DFT results

[r²SCAN+U+rVV10] CaVSi₂O₆ [C2/c, monoclinic]: cell volume per atom = 11.2 Å3/atom
[r²SCAN+rVV10, from the optical spectrum] SmSnBi [Cmcm]: intraband plasma energy ħω_p = 5.17 eV
[r²SCAN+rVV10] Hg₄BeS₅ [I-4, tetragonal]: modulus of elasticity in shear = 20 GPa, E = 54 GPa
[DFT-PBEsol] Sr₃Pd₂Au₃ [Cmcm, orthorhombic], wavelength: 633, thickness: 10: average 400–700 nm optical absorption per particle volume for a small spherical nanoparticle in water = 24.1 μm² per μm³, average 700–1350 nm optical absorption per particle volume for a small spherical nanoparticle in water = 8.3 μm² per μm³, imaginary part of the interband dielectric function averaged over 800–2500 nm = 27.5
[strained cells' stresses (r²SCAN+rVV10)] Cu₂MgSiTe₄ [I-42m, tetragonal]: P-wave modulus (AMSET input) = 85 GPa
[Boltzmann equation in r²SCAN] Ba₃Zn₂P₄ [C2/m, monoclinic] (remark: without scattering by electrons): κL,max/κL,min (r2SCAN, 300 K) = 1.44, smallest principal value of the lattice thermal conductivity tensor at 300 K calculated with the r²SCAN functional = 1.72 W/m·K, r2SCAN BTE lattice thermal conductivity at 300 K, averaged over x, y and z = 2.06 W/m·K
[DFT-r2SCAN] Th2Cu7Al3 [P2/m], (100) surface: E_vac − EF = 3.98 eV
[DFT-r2SCAN] Y₃Ir₂In₃ [P-62m, hexagonal]: density = 9.03 g cm⁻³, formation energy with respect to competing phases = 47 meV/atom, E_coh = 4.96 eV per atom, N(EF) = 0.54 per eV per atom
[HSE06, without spin-orbit coupling] AlVO₄ [P-1, triclinic]: computed absorber energy bandgap (Eg) in the photodiode = 4.72 eV
[rev-vdW-DF2] Y₃C [Immm, orthorhombic]: density = 4.63 g cm⁻³, formation energy with respect to competing phases = 57 meV/atom, N(EF) = 1.39 per eV per atom
[r²SCAN+rVV10] Sn3MoO6 [C2/c]: modulus of elasticity in shear = 19 GPa, E = 47 GPa
[DFT-r2SCAN] Gd₂ZrO₅(210) surface [Pnma, orthorhombic]: valence band maximum below the vacuum level = 6.11 eV